With DFT-LDA, we obtain for SnAl5Pd3Ru3 [Cmm2, No. 35] a density of states within about 0.4 eV of the Fermi energy of 0.266 states/eV per atom.
Calculations on AlO [P41212, No. 92] with HLE17 yield a hole conductivity effective mass (directional harmonic mean) of 2.547 mₑ.
Calculations on NaNiTl2F6 [I4/mmm] with DFT (r2SCAN) yield a volumetric mass density of 6.909 g cm⁻³, a ⟨d_NN⟩ of 2.126 Å, an a-axis length of 5.820 Å, a unit-cell edge length c of 8.578 Å and a mean Ni-site bond distance (CN = 6) of 1.889 Å.
Calculations on Ag2Sn3GeAs6 [P1] with MACE-MPA-0 (machine-learned potential) yield an average volume per atom of 28 Å^3/atom.
With GW (G0W0@r2SCAN), we obtain for K2TaNbO6 [Cm] (-1% uniaxial strain along [001]) a calculated direct band gap of 3.815 eV.
With GFN1-xTB (tight binding), we obtain for Ti4O5 [I4/m, No. 87] a density of states within about 0.2 eV of the Fermi energy of 2.257 states/eV per atom.
Calculations on pyrochlore V2Lu2O7 [Fd-3m, No. 227] (spins alternating (001) planes) with r2SCAN-L (remark: doubtful: the gap is so narrow that the bands may be crossed or inverted) yield a calculated band gap of 0.1 eV.
With DFT (PBEsol), we obtain for Sn2CuBa [Cmcm, No. 63] a θ_D from elastic constants of 233.2 K.
With M05, we obtain for Zn4PbS4Te [Imm2, No. 44] a calculated direct band gap of 2.113 eV.
With hybrid DFT (HSE06), we obtain for Ni6Rh3V2Ta [C2/m, No. 12] a calculated band gap of 0.0 eV.
With r2SCAN+D3(BJ), we obtain for Sn3S2Se2Te2 [P3m1, No. 156] (on the lattice of Pt3S2Se2Te2) a density of states within about 0.2 eV of the Fermi energy of 0.236 states/eV per atom.
Calculations on Ca2AsI [P3m1, No. 156] (+1.12% shear strain between [0001] and [1-100]) with DFT (r2SCAN) (remark: doubtful) yield a CBM effective mass of 0.76 mₑ.
With DFT (r2SCAN), we obtain for Mo3Ta4 [C2/m, No. 12] (-1% biaxial strain in the (001) plane) an a-axis length of 10.23 Å, a b of 3.193 Å, a unit-cell edge length c of 7.242 Å, a volumetric mass density of 14.33 g cm⁻³, a ⟨d_NN⟩ of 2.737 Å and a shortest Mo–X distance (X in the first shell) of 2.706 Å.
Calculations on CoRuIrMgC [Pmmm, No. 47] with DFT (r2SCAN) yield an a-axis length of 3.755 Å, a b of 4.020 Å, a unit-cell edge length c of 4.063 Å, a volumetric mass density of 10.52 g cm⁻³ and a ⟨d_NN⟩ of 2.109 Å.
With DFT (PBEsol), we obtain for Rh4Ni3PtGe4 [P-43m] (at 3 GPa) a density of states within about 0.4 eV of the Fermi energy of 0.449 states/eV per atom.
Calculations on AlRuC [P21/m, No. 11] with DFT (PBEsol) yield a density of states within about 0.4 eV of the Fermi energy of 0.358 states/eV per atom.